zinc blende SiGe (F-43m, No. 216), Ta dopant on a Si site (TaSi), an ordered alloy, charge -1, spin 1, about Td symmetry, nucleus: Si with 4 Ge at 2.40 Å, 6.8 Å from the atom with the most spin, mean of 12 alike / HSE06 / site spin magnetisation (Voronoi-cell integration) 0.001 electrons
zinc blende GaP, pair made of a Cd dopant on a Ga site and an O dopant on a P site (CdGa–OP), charge -1, spin 1/2, about C3v symmetry, nucleus: P with 4 Ga at 2.36 to 2.40 Å, 2.4 Å from the atom with the most spin, mean of 6 alike / PBEsol on HSE06 geometries (remark: this charge is never the stable one; probably depends on the cell's size) / site spin magnetisation (Voronoi-cell integration) 0.024 electrons
zinc blende InP (F-43m, No. 216), pair made of a N dopant on a P site and a missing P atom (NP–VP), charge 0, spin 1/2, about C1 symmetry, nucleus: P with 4 In at 2.54 to 2.58 Å, 6.64 Å from the atom with the most spin / r²SCAN on HSE06 geometries (remark: this charge is never the stable one) / site spin magnetisation (Voronoi-cell integration) 0.028 electrons
HfZrO4 (Pc), W on Hf's site, polar orthorhombic phase, Hf and Zr in alternate (001) planes, charge 0, spin 1, about C1 symmetry, nucleus: W with 7 O at 2.03 to 2.26 Å, part of the defect and with the most spin / DD-PBE0 on HSE06 geometries / site spin magnetisation (Voronoi-cell integration) 1.503 electrons
diamond cubic Si (Fd-3m), S on Si's site next to Sn on Si's site, charge +1, spin 1/2, about C3v symmetry, nucleus: Sn with 3 Si at 2.53 Å and 1 S at 2.65 Å, part of the defect, 4.03 Å from the atom with the most spin / PBEsol on HSE06 geometries (remark: probably depends on the cell's size) / site spin magnetisation (Voronoi-cell integration) 0.060 electrons
4H-SiC, Ir dopant on a Si site (IrSi), 4H polytype, charge -2, spin 3/2, on the hexagonal site of Si, about C3v symmetry, nucleus: Si with 4 C at 1.83 to 1.90 Å, 3.09 Å from the atom with the most spin, mean of 3 alike / PBEsol on HSE06 geometries / site spin magnetisation (Voronoi-cell integration) 0.028 electrons
monoclinic HfO₂, pair made of an Y dopant on a Hf site and Cu in an interstitial position (Y(Hf)–Cuᵢ), charge +1, spin 1/2, about C1 symmetry, nucleus: Y with 7 O at 2.16 to 2.34 Å, part of the defect, 3.0 Å from the atom with the most spin / r²SCAN on HSE06 geometries / site spin magnetisation (Voronoi-cell integration) -0.002 electrons
α-Al₂O₃ (R-3c, No. 167), pair made of a Ge dopant on an Al site and a Si dopant on an Al site (GeAl–SiAl), charge -1, spin 1/2, about C3 symmetry, nucleus: Si with 6 O at 1.77 to 1.87 Å, part of the defect, 3.29 Å from the atom with the most spin / r²SCAN on HSE06 geometries (remark: this charge is never the stable one) / site spin magnetisation (Voronoi-cell integration) -0.001 electrons
low quartz (SiO₂), Pb dopant on a Si site (PbSi), charge -1, spin 1/2, about C1 symmetry, nucleus: Si with 4 O at 1.57 to 1.63 Å, 3.39 Å from the atom with the most spin / DD-PBE0 on HSE06 geometries / site spin magnetisation (Voronoi-cell integration) 0.004 electrons
cubic Y2O3 (Ia-3), Sn on Y's site, charge -2, spin 1/2, on the Y site with 6 O at a mean 2.28 Å, about C3 symmetry, nucleus: Sn with 3 O at 2.39 to 2.40 Å, part of the defect and with the most spin / r²SCAN on HSE06 geometries (remark: this charge is never the stable one) / site spin magnetisation (Voronoi-cell integration) 0.422 electrons
C (Fd-3m), Ag on C's site, charge +1, spin 1, about C3v symmetry, nucleus: C with 4 C at 1.52 to 1.55 Å, 2.27 Å from the atom with the most spin, mean of 6 alike / r²SCAN on HSE06 geometries / site spin magnetisation (Voronoi-cell integration) 0.037 electrons
diamond-cubic Ge (Fd-3m, No. 227), Bi–vacancy pair (E center) (BiGe–VGe), at the measured lattice, charge 0, spin 1/2, about Cs symmetry, nucleus: Ge with 3 Ge at 2.44 to 2.45 Å and 1 Bi at 2.76 Å, 4.58 Å from the atom with the most spin, mean of 2 alike / HSE06 (remark: probably depends on the cell's size; sensitive to the k-mesh) / site spin magnetisation (Voronoi-cell integration) 0.038 electrons / local s-channel spin population (PAW-sphere projection) 0.003 electrons / Np↑ − Np↓ in the atom's PAW sphere 0.021 electrons
beta-Si₃N₄, pair made of a Hf dopant on a Si site and a Hf dopant on a Si site (HfSi–HfSi), charge -1, spin 1/2, about C1 symmetry, nucleus: Si with 4 N at 1.67 to 1.76 Å, 2.99 Å from the atom with the most spin / PBEsol on HSE06 geometries / site spin magnetisation (Voronoi-cell integration) 0.009 electrons
cubic GaAs, W in an interstitial position (Wᵢ), charge +1, spin 1/2, about C3v symmetry, nucleus: Ga with 4 As at 2.44 to 2.46 Å, 4.73 Å from the atom with the most spin, mean of 3 alike / r²SCAN on HSE06 geometries / site spin magnetisation (Voronoi-cell integration) 0.004 electrons
hafnon (HfSiO₄), Ni dopant on a Hf site (NiHf), charge -1, spin 3/2, about Cs symmetry, nucleus: Ni with 6 O at 1.99 to 2.13 Å, part of the defect and with the most spin / r²SCAN on HSE06 geometries / site spin magnetisation (Voronoi-cell integration) 2.068 electrons
monoclinic ZrO₂ (P2₁/c, No. 14), pair made of a Ca dopant on a Zr site and a Cl dopant on an O site (CaZr–ClO), charge -2, spin 1/2, on the O site with 3 Zr at a mean 2.09 Å, about C1 symmetry, nucleus: Zr with 7 O at 2.07 to 2.29 Å, 3.11 Å from the atom with the most spin / HSE06 / site spin magnetisation (Voronoi-cell integration) 0.186 electrons / local s-channel spin population (PAW-sphere projection) 0.013 electrons / Np↑ − Np↓ in the atom's PAW sphere 0.001 electrons / d contribution to the site's PAW-sphere spin magnetisation 0.129 electrons / atomic f spin population ρf (PAW sphere) 0.001 electrons
wurtzite AlN (P6₃mc, No. 186), pair made of a Hf dopant on an Al site and an O dopant on a N site (HfAl–ON), charge -1, spin 1/2, about Cs symmetry, nucleus: Hf with 1 O at 2.08 Å and 4 N at 2.09 to 2.84 Å, part of the defect and with the most spin / HSE06 / site spin magnetisation (Voronoi-cell integration) 0.409 electrons / local s-channel spin population (PAW-sphere projection) 0.002 electrons / Np↑ − Np↓ in the atom's PAW sphere 0.007 electrons / d contribution to the site's PAW-sphere spin magnetisation 0.289 electrons
rutile SnO₂, pair made of a Nb dopant on a Sn site and a Zn dopant on a Sn site (NbSn–ZnSn), charge 0, spin 1/2, about Cs symmetry, nucleus: Sn with 6 O at 2.00 to 2.17 Å, 2.17 Å from the atom with the most spin / HSE06 / site spin magnetisation (Voronoi-cell integration) -0.006 electrons / local s-channel spin population (PAW-sphere projection) -0.003 electrons / Np↑ − Np↓ in the atom's PAW sphere -0.007 electrons / d contribution to the site's PAW-sphere spin magnetisation -0.003 electrons / atomic f spin population ρf (PAW sphere) 0.001 electrons
rutile (TiO₂), Os dopant on a Ti site (OsTi), charge 0, spin 1, about D2h symmetry, nucleus: Os with 6 O at 1.95 to 2.01 Å, part of the defect and with the most spin / PBEsol on HSE06 geometries / site spin magnetisation (Voronoi-cell integration) 1.215 electrons